DFT results

PBEsol gives LiPt4Au2Cd (Pmmm) a DOS within ~0.2 eV of E_F of 0.498 states/eV per atom.

vdW-DF-cx predicts that the Ti-W compound TiW (Cmmm) (ε_biax = +3% in the (010) plane, all other strains zero) has a DOS within ~0.2 eV of E_F of 1.540 states/eV per atom and a mean Fermi speed of 3.701 10⁵ m/s.

MS2 predicts that TaAg3 (Pm-3m) has a DOS within ~0.2 eV of E_F of 1.738 states/eV per atom and a mean Fermi speed of 2.220 10⁵ m/s.

PBE predicts that the palladium manganese silicide PdMnSi (P-62m) has a DOS within ~0.2 eV of E_F of 0.686 states/eV per atom, a spin polarisation of the electronic states near the Fermi level of -25.26 % and a highest spin moment of any atom of 2.466 μB.

LAK predicts that the strontium tantalum tin oxide Sr2TaSnO6 (P4/mmm) (P = 5 GPa) has a DOS within ~0.2 eV of E_F of 0.341 states/eV per atom.

rSCAN gives Pb4Sn3Ge (P-43m) a DOS within ~0.2 eV of E_F of 0.167 states/eV per atom.

PBEsol predicts that V2SiGe (Pmmm) has a DOS within ~0.2 eV of E_F of 0.704 states/eV per atom and a mean Fermi speed of 4.060 10⁵ m/s.

revPBE gives the barium calcium niobium oxide BaCaNb2O6 (P4/mmm) (+1.5% biaxial strain parallel to (110)) a DOS within ~0.2 eV of E_F of 0.254 states/eV per atom.

PBEsol predicts that the Ni-Pt-Cu-Al compound Ni2PtCuAl2 (P-4m2) (P = 20 GPa) has a DOS within ~0.2 eV of E_F of 0.562 states/eV per atom.

PBE gives the Co-Al compound CoAl3 (P4/mmm) ([100] axis strained uniaxially by +1.2%) a DOS within ~0.2 eV of E_F of 0.472 states/eV per atom, a mean Fermi speed of 5.621 10⁵ m/s, a strain energy per atom of 1.214 meV atom⁻¹ and a tension-positive uniaxial stress of 2.023 GPa.

PBE gives B2 ScRu (Pm-3m) a DOS within ~0.2 eV of E_F of 0.873 states/eV per atom and a mean Fermi speed of 5.411 10⁵ m/s.

PBE gives the calcium hafnium aluminum carbide Ca3Hf3Al2C2 (P-4m2) ([110] axis strained uniaxially by -0.5%) a DOS within ~0.2 eV of E_F of 0.338 states/eV per atom, a strain energy per atom of 0.274 meV atom⁻¹ and a tension-positive uniaxial stress of -0.826 GPa.

PBEsol predicts that VIrSi2 (Pmc21) has a DOS within ~0.2 eV of E_F of 0.498 states/eV per atom.

PBE+D3(BJ) gives the molybdenum rhenium sulfide MoReS4 (P-6m2) (P = 1 GPa) a DOS within ~0.2 eV of E_F of 0.536 states/eV per atom.

rev-vdW-DF2 gives the W-Ti compound W4Ti (R-3m) a DOS within ~0.2 eV of E_F of 0.439 states/eV per atom.

revTPSS predicts that IrCo3 (P-6m2) (+2% biaxial strain in the (0001) plane) has a DOS within ~0.2 eV of E_F of 1.136 states/eV per atom, a mean Fermi speed of 2.753 10⁵ m/s, a spin polarisation of the electronic states near the Fermi level of -20.04 % and a highest spin moment of any atom of 1.743 μB.

r²SCAN gives CsCl-type CaTl (Pm-3m) a DOS within ~0.2 eV of E_F of 0.448 states/eV per atom and a mean Fermi speed of 10.08 10⁵ m/s.

PBEsol predicts that the Ti-Li-Al compound TiLi2Al (Fm-3m) has a DOS within ~0.2 eV of E_F of 0.568 states/eV per atom, a mean Fermi speed of 3.418 10⁵ m/s, a Hill shear modulus of 49.27 GPa, a VRH-averaged elastic modulus E of 116.8 GPa, an elastic stiffness coefficient c11 of 95.69 GPa and an elastic stiffness coefficient c12 of 44.92 GPa.

PBEsol predicts that the Fe-Pt-Ni compound Fe2Pt3Ni3 (P-4m2) (-1% biaxial strain parallel to (001)) has a DOS within ~0.2 eV of E_F of 0.885 states/eV per atom, a spin polarisation of the electronic states near the Fermi level of -56.12 %, a highest spin moment of any atom of 3.008 μB, a strain energy per atom of 2.643 meV atom⁻¹ and an avg. in-plane stress (+ = tension) of -3.337 GPa.

r²SCAN gives the Ir-Ga compound Ir3Ga (Pm-3m) a DOS within ~0.2 eV of E_F of 1.089 states/eV per atom and a mean Fermi speed of 3.086 10⁵ m/s.

LAK predicts that the strontium hafnium iron oxide Sr2HfFeO6 (Fm-3m) has a DOS within ~0.2 eV of E_F of 0.364 states/eV per atom, a spin polarisation of the electronic states near the Fermi level of -100 % and a highest spin moment of any atom of 1.755 μB.

r²SCAN gives cesium-I a DOS within ~0.2 eV of E_F of 1.168 states/eV per atom and a mean Fermi speed of 6.164 10⁵ m/s.

WC predicts that rock salt hafnium carbide has a DOS within ~0.2 eV of E_F of 0.145 states/eV per atom.

PBEsol predicts that the Pb-Rh compound Pb2Rh (I4/mcm) has a DOS within ~0.2 eV of E_F of 0.521 states/eV per atom.